Computed values

With harmonic transition-state theory on RPBE//rev-vdW-DF2, we obtain for the reaction Mo(PhEt)2* → Mo(cyclo[C(CHCH3)CHCHCHCHCH])(PhEt)* + H* on Mo(110) precovered with 4.6 CN per nm² (1.75 nm² cell, PhEt: ethylbenzene) a log10 of the backward rate constant in s⁻¹ (300 °C, per site at unit coverages) of 12.3.

Calculations on the reaction MoH2Cp2* + H* → MoHCp2* + H2* on Si-terminated hexagonal MoSi2(10-11) with harmonic transition-state theory on optB88-vdW//rev-vdW-DF2 (remark: the same calculation in rev-vdW-DF2 missed its lab check on barriers; the surface itself rearranges) yield a log10 of the backward rate constant in s⁻¹ (300 °C, per site at unit coverages) of 1.7.

Calculations on O₂* → 2 O* on EtCp-precovered Ru(0001) (1.9 EtCp/nm²) (1.59 nm² cell) with harmonic transition-state theory on optB88-vdW//rev-vdW-DF2 (remark: the same calculation in rev-vdW-DF2 missed its lab check on clean surfaces' barriers; no saddle, as the path falls straight to the products) yield a log10 of the backward rate constant in s⁻¹ (300 °C, per site at unit coverages) of -16.0.